## wurtzite SiGe (space group P63mc), (11-20) surface, 11.9 Å film, hydrogen-capped
DFT (PBEsol) results
remark: doubtful: it includes the strain energy of another functional's geometry
excess energy per unit surface area vs. the bulk and free H2 molecules: 0.231 J/m^2

## 3C-SiC (space group F-43m), (110) surface, 9.3 Å film, hydrogen-capped
rSCAN results
remark: doubtful: it includes the strain energy of another functional's geometry
excess energy per unit surface area vs. the bulk and free H2 molecules: -0.113 J/m^2

## diamond cubic Si (space group Fd-3m), (111) surface, 9.4 Å film, hydrogen-capped
rSCAN results
remark: doubtful: it includes the strain energy of another functional's geometry
excess energy per unit surface area vs. the bulk and free H2 molecules: 0.100 J/m^2

## diamond-cubic Ge (111), 9.8 Å film with H-terminated surfaces
PBE+D3(BJ) results
remark: doubtful: it includes the strain energy of another functional's geometry
excess energy per unit surface area vs. the bulk and free H2 molecules: 0.432 J/m^2

## 4H diamond (C) (space group P63/mmc), (0001) surface, 12.4 Å film, hydrogen-capped
PW91 results
excess energy per unit surface area vs. the bulk and free H2 molecules: -1.059 J/m^2